formula  symmetry  theory  calculated band gap [eV]
LaYO3 (lanthanum yttrium oxide)  P2_1/m  GW (G₀W₀@HSE06)  4.29